[r²SCAN+rVV10] otherwise Cl-terminated Si(001)-(2×1), reaction AsH2C(CH3)3(g) → AsHC(CH3)3* + H* (dissociative adsorption) at the two atoms of one dimer (bare Si and bare Si), calculated in a cell of 2.36 square nanometers: TS bond length of the new As-Si bond = 2.44 Å, TS bond length of the new H-Si bond = 2.11 Å, saddle-point distance R(As···H) of the bond broken in the reaction = 1.64 Å, lower bound on the magnitude of the TS imaginary frequency = 698 1/cm
[r²SCAN+rVV10] clean (001) surface of silicon with 2×1 periodicity, reaction AsH3(g) → AsH2* + H* (dissociative adsorption; AsH2 goes to the Si atom and H to the Sn atom) at the two atoms of one dimer (bare Si and bare Sn), cell cross-section 2.36 nm² parallel to the surface: transition-state interatomic distance of the As–Si bond made in the reaction = 2.39 Å, transition-state interatomic distance of the H–Sn bond made in the reaction = 2.13 Å, transition-state interatomic distance of the As–H bond broken in the reaction = 1.74 Å, lower bound on ν_imag at the transition state = 822 1/cm